Calculated properties

We ran HSE06 on r2SCAN+rVV10 geometries on an α-PbO₂-type TiO₂ supercell of 16 formula units with 2 Ti replaced by Ga and another 1 by W (most stable configuration found, fully relaxed cell, P1 symmetry) (remark: not checked against measurements; the α-PbO2-type cell's phonons weren't tested) and found that its calculated band gap is 4.08 eV. We ran HSE06-D3(BJ)//r2SCAN+rVV10 on the ligand transfer F* + TiCl4 → Cl* + TiFCl3, which hands Cl to a top Zr atom (originally bonded to 6 F) on amorphous form of ZrF₄ (1.39 nm² surface cell) (remark: not checked against measurements; one site of one small amorphous model) and found that its adsorption energy before reaction (negative if bound) is -0.57 eV, its reaction energy (from the separated reactants to the separated products) is 0.04 eV, its reaction energy (from the separated reactants to the adsorbed products, before desorption) is -0.58 eV and its desorption energy of the gaseous product is 0.62 eV. When SrTiO₃ in the perovskite structure with 3 Nd and 3 Al substituting for Sr and Ti, respectively, per 8 f.u. (space group P1, single quasi-random configuration, relaxed stress-free cell) is calculated with HSE06 on r2SCAN+rVV10 geometries (remark: not checked against measurements; 4f levels left out), the calculated band gap is 3.53 eV. When the transition state of the gas-phase protolysis Mo(CH2CHCH2)4 + HCl → Mo(CH2CHCH2)3Cl + CH3CHCH2 (singlet path, step 2 of 2) is calculated with ωB97X-D3(BJ), the Mo-C distance (bond that the reaction breaks) is 2.52 Å, the Mo-C Mayer bond order (bond that the reaction breaks) is 0.96, the H-Cl distance (bond that the reaction breaks) is 3.43 Å, the H-Cl Mayer bond order (bond that the reaction breaks) is 0.00, the Mo-Cl distance (bond that the reaction forms) is 4.07 Å and the Mo-Cl Mayer bond order (bond that the reaction forms) is 0.05. We ran transition-state theory with Eckart tunneling on ωB97M-V//ωB97X-D3(BJ) on the gas-phase oxidative addition Ir(EtCp)(CO) + CH3CH2I → Ir(C2H5)(EtCp)I(CO) (remark: this method missed its lab check on rates; needs a change of spin, so may be far slower; overstated, as the saddle lies below the reactants; may be far slower at low pressure; a path in another spin may be far faster; strong spin-orbit coupling is left out; backside and radical paths weren't searched) and found that its log10 of the reaction probability per collision (100 °C, singlet path, high-pressure limit) is -3.3, its log10 of the reaction probability per collision (200 °C, singlet path, high-pressure limit) is -4.1, its log10 of the reaction probability per collision (300 °C, singlet path, high-pressure limit) is -4.6 and its log10 of the reaction probability per collision (400 °C, singlet path, high-pressure limit) is -4.9. We ran ωB97M-V//r2SCAN+rVV10 on the reaction Ga* + 3 HCl(g) + N2H4(g) → Ga vacancy holding 3 H + GaCl3(N2H4)(g) at a top Ga atom (originally bonded to 3 O) on bare β-Ga2O3(010) (1.37 nm² cell) (remark: not checked against measurements; the surface is metastable, as it has a lower form) and found that its overall reaction energy per atom removed is -5.37 eV. When As adatom on free-standing monolayer 2H-WSe₂ is calculated with r2SCAN+rVV10 (remark: the same atoms are lower as another defect; such values missed their lab check), the transition level above valence band (+1/0) is 0.12 eV, the transition level below conduction band (+1/0) is 1.58 eV, the transition level relative to the vacuum level (+1/0) is -5.22 eV, the transition level above valence band (0/-1) is 1.58 eV, the transition level below conduction band (0/-1) is 0.12 eV and the transition level relative to the vacuum level (0/-1) is -3.76 eV. When the reaction H2* → 2 H* on Ir(211) precovered with 2.2 hfac per nm² (1.82 nm² cell, hfac: hexafluoroacetylacetonate) is calculated with rev-vdW-DF2 (remark: this method missed its lab check on clean surfaces' barriers; any barrier to entering the layer is left out; the saddle is mainly another motion than the bond's breaking), the energy of the transition state relative to the gas-phase reactant is -0.24 eV.